With r2SCAN+D4, we obtain for the (010) surface of In5N2P3 (Cm) (3.9 Å film) an electron affinity (EA) of 3.74 eV. Calculations on a (110) slab of vacancy-ordered double perovskite rubidium hexabromopalladate (Fm-3m, cubic) (7.3 Å thick film) with DFT-r2SCAN yield an electron affinity (EA) of 5.63 eV. With DFT (LDA), we obtain for the (001) surface of ScCuSSe (C2/m) (11.7 Å film) an electron affinity (EA) of 4.06 eV. With DFT-HSE06, we obtain for a 2D sheet of TiSe2 (titanium diselenide) an electron affinity (EA) of 5.20 eV. Calculations on a (001) slab of barite (barium sulfate) (7.1 Å thick film) with DFT-HSE06 yield an electron affinity (EA) of 1.08 eV. With HISS, we obtain for a (001) slab of monoclinic Sn3Se4 (C2/m, monoclinic) (6.2 Å thick film) an electron affinity (EA) of 3.78 eV. With DFT-PBEsol, we obtain for a (11-20) slab of trigonal RhKSe2 (P-3m1, trigonal) (9.6 Å thick film) an electron affinity (EA) of 3.50 eV. Calculations on a 2D sheet of monoclinic SnGeSe2 (P21/c, monoclinic) (2-layer stack) with rVV10 yield an electron affinity (EA) of 3.67 eV.